Simulation summary

Task: estimate the r2SCAN result for Ca$_{3}$Al$_{2}$TiSi$_{3}$O$_{13}$F$_{2}$ [P$\bar{1}$, no. 2].
Answer: electrons per atom (filled shells, Al 3p) 0.6, band centre from the valence band top (filled shells, Al 3p) -4.77 eV, electrons per atom (filled shells, Ti 3d) 1.9, band centre from the valence band top (filled shells, Ti 3d) -2.99 eV, electrons per atom (filled shells, Si 3p) 0.9 and band centre from the valence band top (filled shells, Si 3p) -3.91 eV

Q: What does r²SCAN+rVV10 give for Ba$_{3}$TeS$_{2}$ [P$\bar{3}$m1, no. 164]?
A: The electrons per atom (filled shells, S 3p) is 5.5 and the band centre from the valence band top (filled shells, S 3p) is -1.52 eV.

Q: What does r²SCAN+rVV10 give for C$_{15}$H$_{17}$FeI$_{2}$N$_{2}$O$_{3}$ [P$\bar{1}$, no. 2]?
A: The electrons per atom (filled shells, N 2p) is 3.5, the band centre from the valence band top (filled shells, N 2p) is -5.28 eV, the electrons per atom (filled shells, H 1s) is 0.7, the band centre from the valence band top (filled shells, H 1s) is -6.06 eV, the electrons per atom (filled shells, Fe 3d) is 5.8 and the band centre from the valence band top (filled shells, Fe 3d) is -4.11 eV.

Q: What does r²SCAN+rVV10 give for Rb$_{7}$TeCl$_{5}$ [Cmcm, no. 63]?
A: The electrons per atom (filled shells, Rb 4p) is 6.0, the band centre from the valence band top (filled shells, Rb 4p) is -11.47 eV, the electrons per atom (filled shells, Te 5s) is 1.8, the band centre from the valence band top (filled shells, Te 5s) is -8.99 eV, the electrons per atom (filled shells, Te 5p) is 5.4 and the band centre from the valence band top (filled shells, Te 5p) is -0.67 eV.

Q: What does r2SCAN give for V5Mo4Cr [P4/mmm]?
A: The electrons per atom (filled shells, V 3d) is 3.9, the band centre from the Fermi level (filled shells, V 3d) is -1.60 eV, the electrons per atom (filled shells, Mo 4d) is 5.4, the band centre from the Fermi level (filled shells, Mo 4d) is -2.17 eV, the electrons per atom (filled shells, Cr 3d) is 5.2 and the band centre from the Fermi level (filled shells, Cr 3d) is -1.60 eV.

Task: estimate the r²SCAN+U result for CuCoCrO$_{4}$ [P4$_{1}$22, no. 91].
Answer: electrons per atom (filled shells, O 2p) 5.0 and band centre from the valence band top (filled shells, O 2p) -4.03 eV

Task: estimate the r2SCAN result for Y$_{2}$TiPt$_{4}$Ga$_{3}$ [P$\bar{4}$m2, no. 115].
Answer: electrons per atom (filled shells, Y 4d) 1.9, band centre from the Fermi level (filled shells, Y 4d) -2.70 eV, electrons per atom (filled shells, Ti 3d) 2.8, band centre from the Fermi level (filled shells, Ti 3d) -2.17 eV, electrons per atom (filled shells, Pt 5d) 8.9 and band centre from the Fermi level (filled shells, Pt 5d) -3.97 eV

Task: estimate the r²SCAN+rVV10 result for ThPoSe [Pnma, no. 62].
Answer: electrons per atom (filled shells, Th 6d) 2.4, electrons per atom (filled shells, Th 5f) 0.6, band centre from the valence band top (filled shells, Th 5f) -2.15 eV, electrons per atom (filled shells, Po 6p) 4.3, band centre from the valence band top (filled shells, Po 6p) -2.63 eV and electrons per atom (filled shells, Se 4p) 4.4